| Formula | Space group | Case | Theory | Remark | Result |
|---|---|---|---|---|---|
| LaPd2 | #191 | -1% biaxial strain in the (0001) plane | DFT-PBE | - | N(E) within ~0.2 eV of EF 0.614 states/eV per atom; avg. Fermi velocity vF 4.258 10⁵ m/s; average in-plane stress (σxx + σyy)/2 (tensile > 0) -1.954 GPa |
| KNaPbN2 | P-4m2 | - | rSCAN | doubtful | N(E) within ~0.2 eV of EF 0.080 states/eV per atom |
| CoPdPt | #156 | - | DFT-PBE | - | N(E) within ~0.2 eV of EF 1.118 states/eV per atom; avg. Fermi velocity vF 3.656 10⁵ m/s; near-EF spin polarization -66.51 %; maximum local spin moment 2.018 Bohr magnetons; direction-averaged Drude plasma frequency 6.559 eV; in-plane Drude plasma frequency 7.083 eV |
| ZrSnSe2Te2 | - | nanosheet | DFT-PBEsol | - | N(E) within ~0.2 eV of EF 0.284 states/eV per atom |
| TiNiGeSi | #6 | +3% uniaxial strain along [100], other dimensions held | DFT-PBEsol | - | N(E) within ~0.2 eV of EF 0.598 states/eV per atom; strain-induced change in total energy 8.590 meV atom⁻¹; uniaxial stress (tension positive) 7.062 GPa |
| Mg2Cd | #225 | - | DFT-PBEsol | - | N(E) within ~0.2 eV of EF 0.488 states/eV per atom; avg. Fermi velocity vF 9.442 10⁵ m/s; direction-averaged Drude plasma frequency 7.180 eV; direction-averaged ρλ 9.955 10⁻¹⁶ Ω m² |
| Ga2Se2Te | - | nanosheet | DFT-PBEsol | - | N(E) within ~0.2 eV of EF 0.278 states/eV per atom |
| MgCd2CoO4 | R3m | - | MS2 | not the ground state; doubtful | N(E) within ~0.2 eV of EF 0.046 states/eV per atom; near-EF spin polarization 55.07 % |
| SnSi6C3 | #8 | +1.8% shear strain between [100] and [010] | DFT-PBEsol | - | N(E) within ~0.2 eV of EF 0.215 states/eV per atom; strain-induced change in total energy 0.646 meV atom⁻¹; shearing stress 0.879 GPa |
| Ge4PbC3 | #156 | on the lattice of Ge4SnC3 | DFT-PBE | - | N(E) within ~0.2 eV of EF 0.213 states/eV per atom |
| YHg | #221 | on the lattice of YZn | DFT-PBEsol | - | N(E) within ~0.2 eV of EF 1.107 states/eV per atom; avg. Fermi velocity vF 3.553 10⁵ m/s; G_VRH 32.80 GPa; Young's modulus E in the Hill approximation 90.40 GPa; c11 142.7 GPa; c12 113.6 GPa |
| KCuNbN2 | #115 | -0.8% biaxial strain in the (100) plane | DFT-PBE | - | N(E) within ~0.2 eV of EF 0.555 states/eV per atom; strain-induced change in total energy 0.697 meV atom⁻¹; average in-plane stress (σxx + σyy)/2 (tensile > 0) -0.810 GPa |